First-principles data

RPBE predicts that monoclinic niobium tungsten selenide (Nb3WSe8) (Cm, #8) (compare: mixture) has a bandgap computed using the RPBE functional of 0.00 eV.
RPBE predicts that Ba3Ga3N5 (C2/c) (compare: mixture) has a bandgap computed using the RPBE functional of 1.51 eV.
RPBE gives orthorhombic LaCoAl4 intermetallic (Pmma, #51) (compare: mixture) a bandgap computed using the RPBE functional of 0.00 eV.
RPBE gives SrCoGa4 (Pmma) (compare: mixture) a bandgap computed using the RPBE functional of 0.00 eV.